Computed values

## CrRuAs in P-62m
DFT (r2SCAN) results
net magnetization: 0.0 μB/atom

## trigonal CaMg2P2 in No. 164, spin polarisation off
DFT (r2SCAN) results
atomic volume: 22 A^3/atom

## monoclinic Sr2NiRhO6 in No. 14
DFT (r2SCAN) results
atomic volume: 12 A^3/atom

## rhombohedral NaCuPdBr6 in No. 146
DFT (r2SCAN) results
formation energy: -0.7 eV/atom

## Fe2CrBr6 in P21/c
r2SCAN+U+rVV10 results
net magnetization: 0.0 μB/atom

## rhombohedral C3N in No. 166
r2SCAN+rVV10 results
formation energy: 0.2 eV/atom

## TlOs2O6 in Fd-3m
DFT-PBE results
net magnetization: 0.0 μB/atom

## orthorhombic PrInN2 in No. 33, temperature: 1200
PET-OMat corrected by PBEsol results
mean αL (300–1200 K) from MD with a DFT-corrected interatomic potential: 6.9 ×10⁻⁶ K⁻¹
max-to-min spread Δα of the lattice-parameter expansion coefficients between 300 and 1200 K in MD simulations using a DFT-corrected interatomic potential: 7.2 ×10⁻⁶ K⁻¹
magnitude of the mean linear thermal expansion coefficient from 300 to 1200 K: 6.9 ×10⁻⁶ K⁻¹

## Pb2CrWO6 in I4mm
r2SCAN+U results
decomposition energy (negative if stable): 75 meV/atom

## NaCl-type lithium iodide
DFT (r2SCAN) results
net magnetization: 0.0 μB/atom

## hexagonal TbPtSn in No. 186
a learned potential, on a structure that the potential relaxed and DFT didn't results
volume after relaxation with a machine-learning interatomic potential instead of DFT: 21.60 A^3/atom
energy of formation ΔEf from a machine-learned interatomic potential at the geometry optimized with that potential rather than DFT: -1.091 eV/atom
machine-learned force field energy above the hull of competing phases (MLFF-optimised geometry, not optimised by DFT): 79 meV/atom

## tetragonal CrZrF6 in No. 139
r2SCAN+rVV10 results
calculated Eg (direct): 1.18 eV